formula & space group & system & functional & remark & result \\
\hline
platinum dialuminide & Fm$\bar{3}$m & - & RPBE on rescaled r²SCAN geometries & not checked against measurements & bulk Sharvin conductance per unit area in the [1$\bar{1}$0] direction at 300 K 0.865 ×10¹⁵ S/m² \\
triniobium aluminide & Pm$\bar{3}$n & - & PBEsol + non-self-consistent spin-orbit coupling on rescaled r²SCAN geometries & not checked against measurements & bulk Sharvin conductance per unit area in the [110] direction at 300 K 0.935 ×10¹⁵ S/m² \\
zirconium trialuminide & I4/mmm & tetragonal D0₂₃ phase, Pearson symbol tI16 & RPBE on rescaled r²SCAN geometries & not checked against measurements & bulk Sharvin conductance per unit area in the [1$\bar{1}$0] direction at 300 K 0.422 ×10¹⁵ S/m² \\
ditantalum nitride & P$\bar{3}$m1 & - & RPBE on rescaled r²SCAN geometries & not checked against measurements & bulk Sharvin conductance per unit area in the [0001] direction at 300 K 0.893 ×10¹⁵ S/m² \\
HfSi2 & Cmcm & - & DFT-r2SCAN & not checked against measurements & bulk Sharvin conductance per unit area in the [100] direction at 300 K 0.365 ×10¹⁵ S/m² \\
Mo3Al & Pm-3n & - & PBEsol + non-self-consistent spin-orbit coupling on rescaled r²SCAN geometries & not checked against measurements & bulk Sharvin conductance per unit area in the [1$\bar{1}$0] direction at 300 K 0.482 ×10¹⁵ S/m² \\
IrAl$_{3}$ & P6$_{3}$/mmc & - & DFT-r2SCAN & not checked against measurements & bulk Sharvin conductance per unit area in the [0001] direction at 300 K 0.333 ×10¹⁵ S/m² \\